Formula  Space group  Functional  Volume [Å³/atom]
PdY₈Ge₃Te₄  R3̄m  r2SCAN+rVV10  27.2
LuRbSiS₄  Pnma  r2SCAN+rVV10  24.6